MACE-MPA-0 (machine-learned potential) gives HoIO₄Sb₂ [P4/mmm, No. 123] a lowest Γ-point phonon frequency excluding acoustic modes (imaginary reported as negative) of 66.51 1/cm.

PET-OMat-S (machine-learned potential) gives Cu₉FeTi₂ [P4/mmm, No. 123] an elastic tensor component C44 of 60.33 GPa, a νH of 0.390, a polycrystalline longitudinal sound velocity of 4.815 km s⁻¹, a S-wave velocity of the polycrystalline material of 2.048 km s⁻¹ and a θD^el of 294.5 K.

r2SCAN gives FeSc₄ [I4/m, No. 87] (-1.5% [001] uniaxial strain) a mean lateral strain ε_lat of 0.416 %.

r2SCAN gives Cd₃Se₅SnZn [R3m, No. 160] a density of states within about 0.2 eV of the Fermi energy of 0.122 states/eV per atom.

PBEsol gives CaCo₈Sn₄Sr [I422, No. 97] an average volume per atom of 16.6 Å^3/atom.

MACE-MPA-0 (machine-learned potential) gives Pb₅SSe₂Te₂ [R3m, No. 160] a bulk modulus B0 of 42 GPa.

PBEsol+SOC gives MgAg2SnSe4 [I-4] an average volume per atom of 26.7 Å^3/atom.

CHGNet 0.3.0 (machine-learned potential) gives AgZnVO4 [I-4] (remark: without LO-TO splitting) a maximum zone-center phonon frequency (no LO-TO splitting) of 759 1/cm.

BEEF-vdW predicts that AgCu₄Pt₃ [Pmm2, No. 25] (uniaxial [010] strain of -3%, laterally clamped) has a density of states within about 0.2 eV of the Fermi energy of 0.452 states/eV per atom.

TPSS predicts that Nb₃V₅ [P4/mmm, No. 123] (cell parameters taken from V₅Mo₃) has a density of states within about 0.2 eV of the Fermi energy of 1.520 states/eV per atom.

PBEsol predicts that BaNb₄O₁₂Sr [P2/m, No. 10] (+1.2% equibiaxial strain in (100)) has a calculated E_gap of 2.51 eV. In experiments on unstrained Ba0.5Sr0.5Nb2O6 (alloy, P4bm), the band gap is 3.4 eV (indirect, with tail to 2.6 eV, photoelectrolysis quantum efficiency).

SevenNet-l3i5 (machine-learned potential) gives Al₇Co₃Ni₂Pt₂ [P2/m, No. 10] an average volume per atom of 12.7 Å^3/atom.

MACE-MPA-0 (machine-learned potential) gives Al₁₂CuRh [R3̄, No. 148] an elastic tensor component C44 of 30.13 GPa, a νH of 0.382, a polycrystalline longitudinal sound velocity of 5.904 km s⁻¹, a S-wave velocity of the polycrystalline material of 2.580 km s⁻¹ and a θD^el of 347.8 K.

PBEsol gives SrHF [P4/nmm] a bulk modulus B0 of 53 GPa.

HSE06 predicts that AlLiMg₂Se₄ [I4̄, No. 82] has an elastic tensor component C33 of 60.08 GPa, an elastic tensor component C44 of 25.47 GPa, a νH of 0.316, a polycrystalline longitudinal sound velocity of 4.578 km s⁻¹, a S-wave velocity of the polycrystalline material of 2.376 km s⁻¹ and a θD^el of 272.0 K.

HSE06 predicts that AsGaIn₅P₅ [Pmm2, No. 25] has a calculated E_gap of 1.25 eV.